Calculated properties

Calculations on the Ti–O complex (Ti(Si)–O(i)) in 4H-carborundum (4H polytype, charge -1, spin 1/2, on the quasi-cubic site of Si, about Cs symmetry, nucleus: Si with 4 C at 1.87 to 1.89 Å, 5.21 Å from the atom with the most spin) with HSE (remark: this charge is never the stable one; sensitive to the k-mesh; rough, as it's sensitive to the k-mesh; the isotropic part lacks core polarization) yield an isotropic HFCC of ²⁹Si of -11.3 MHz and an A_dip(²⁹Si) (A∥ = A_iso + 2A_dip) of -0.63 MHz.
With HSE, we obtain for the Ga–K complex (Ga(Si)–K(i)) in quartz (silicon dioxide) (space group P3221) (charge +1, spin 1/2, about C1 symmetry, nucleus: Si with 4 O at 1.60 to 1.62 Å, 3.53 Å from the atom with the most spin) (remark: HSE06, which gave the structure, may spread the hole too far; the isotropic part lacks core polarization) an isotropic HFCC of ²⁹Si of 8.07 MHz and an A_dip(²⁹Si) (A∥ = A_iso + 2A_dip) of -0.43 MHz.
Calculations on the As–Si complex (As(Ge)–Si(Ge)) in rutile germanium oxide (space group P42/mnm) (charge 0, spin 1/2, about C2v symmetry, nucleus: Si with 6 O at 1.78 to 1.86 Å, part of the defect, 2.86 Å from the atom with the most spin) with HSE (remark: this charge is never the stable one; the isotropic part lacks core polarization) yield an isotropic HFCC of ²⁹Si of -17.8 MHz and an A_dip(²⁹Si) (A∥ = A_iso + 2A_dip) of 0.26 MHz.
With PBEsol on HSE06 geometries, we obtain for the O–Si complex (O(P)–Si(In)) in cubic indium(III) phosphide (space group F-43m) (charge +1, spin 1/2, about Cs symmetry, nucleus: Si with 1 O at 1.62 Å and 3 P at 2.30 to 2.37 Å, part of the defect, 4.22 Å from the atom with the most spin) (remark: this charge is never the stable one; the isotropic part lacks core polarization) an isotropic HFCC of ²⁹Si of -18.0 MHz and an A_dip(²⁹Si) (A∥ = A_iso + 2A_dip) of -2.19 MHz.
With DD-PBE0 on HSE06 geometries, we obtain for the Al–Al complex (Al(Si)–Al(Si)) in beta-trisilicon tetranitride (space group P63/m) (charge -1, spin 1/2, about Cs symmetry, nucleus: Si with 4 N at 1.69 to 1.75 Å, 4.32 Å from the atom with the most spin, mean of 2 alike) (remark: the isotropic part lacks core polarization) an isotropic HFCC of ²⁹Si of 0.92 MHz and an A_dip(²⁹Si) (A∥ = A_iso + 2A_dip) of -0.16 MHz.
Calculations on the S–F complex (S(Si)–F(i)) in diamond cubic elemental silicon (space group Fd-3m) (charge 0, spin 1/2, about Cs symmetry, nucleus: Si with 1 S at 2.31 Å and 3 Si at 2.33 to 2.36 Å, with the most spin, mean of 2 alike) with r2SCAN on HSE06 geometries (remark: probably depends on the cell's size; sensitive to the k-mesh; the isotropic part lacks core polarization) yield an isotropic HFCC of ²⁹Si of -12.9 MHz and an A_dip(²⁹Si) (A∥ = A_iso + 2A_dip) of -6.85 MHz.
With HSE, we obtain for the Al–Y complex (Al(Si)–Y(Zr)) in tetragonal ZrSiO4 (zirconium orthosilicate) (space group I41/amd) (charge -1, spin 1/2, about Cs symmetry, nucleus: Si with 4 O at 1.62 to 1.63 Å, 3.51 Å from the atom with the most spin, mean of 2 alike) (remark: the isotropic part lacks core polarization) an isotropic HFCC of ²⁹Si of 1.28 MHz and an A_dip(²⁹Si) (A∥ = A_iso + 2A_dip) of -0.33 MHz.
With r2SCAN on HSE06 geometries, we obtain for Ta on Si's site in zinc-blende SiGe (space group F-43m) (an ordered alloy, charge -1, spin 1, about Td symmetry, nucleus: Si with 4 Ge at 2.40 Å, 6.8 Å from the atom with the most spin, mean of 12 alike) (remark: the isotropic part lacks core polarization) an isotropic HFCC of ²⁹Si of -1.06 MHz and an A_dip(²⁹Si) (A∥ = A_iso + 2A_dip) of -0.05 MHz.
With r2SCAN on HSE06 geometries, we obtain for the Si–Cu complex (Si(Hf)–Cu(i)) in baddeleyite-type hafnium dioxide (charge +2, spin 1/2, about C1 symmetry, nucleus: Si with 5 O at 1.65 to 1.84 Å and 1 Cu at 2.52 Å, part of the defect, 2.52 Å from the atom with the most spin) (remark: the isotropic part lacks core polarization) an isotropic HFCC of ²⁹Si of 8.15 MHz and an A_dip(²⁹Si) (A∥ = A_iso + 2A_dip) of -0.49 MHz.
With PBEsol on HSE06 geometries, we obtain for Be on Ga's site next to Si on Ga's site in beta-Ga2O3 (space group C2/m) (charge +1, spin 1/2, on the Ga site with 4 O at a mean 1.84 Å and the Ga site with 4 O at a mean 1.84 Å, about Cs symmetry, nucleus: Si with 4 O at 1.64 to 1.65 Å, part of the defect, 3.22 Å from the atom with the most spin) (remark: the isotropic part lacks core polarization) an isotropic HFCC of ²⁹Si of 0.84 MHz and an A_dip(²⁹Si) (A∥ = A_iso + 2A_dip) of -0.36 MHz.
Calculations on the Si–vacancy complex (Si(Hf)–V(Hf)) in tetragonal HfSiO4 (hafnium orthosilicate) (space group I41/amd) (charge 0, spin 1, about C1 symmetry, nucleus: Si with 4 O at 1.61 to 1.70 Å, 1.7 Å from the atom with the most spin) with r2SCAN on HSE06 geometries (remark: the isotropic part lacks core polarization) yield an isotropic HFCC of ²⁹Si of 16.7 MHz and an A_dip(²⁹Si) (A∥ = A_iso + 2A_dip) of -0.47 MHz.
With r2SCAN on HSE06 geometries, we obtain for Ga on Zr's site next to Si on Zr's site in monoclinic ZrO2 (space group P21/c) (charge 0, spin 1/2, about C1 symmetry, nucleus: Si with 4 O at 1.64 to 1.66 Å, part of the defect, 2.88 Å from the atom with the most spin) (remark: a lower, rearranged state exists; the isotropic part lacks core polarization) an isotropic HFCC of ²⁹Si of 19.7 MHz and an A_dip(²⁹Si) (A∥ = A_iso + 2A_dip) of -0.56 MHz.